First-principles data

1. CrIr (space group P-6m2), (11-20) surface, 6.6 Å film: TM work function 4.65 eV
2. (10-10) rhombohedral Ni3Se2 surface, thickness t = 5.1 Å: MS1 work function 4.82 eV